DFT results

## diffusion of Sn along the Σ3 (111) symmetric tilt grain boundary with a [1-10] tilt axis in bcc Mo
DFT (r2SCAN) results
remark: this method missed its lab check
energy of the substitutional Sn above the most stable state of Sn there: 0.00 eV
energy of the pair of substitutional Sn and a vacancy on Mo sites above the most stable state of Sn there: 1.05 eV
energy of the Sn interstitial or interstitialcy above the most stable state of Sn there: 1.11 eV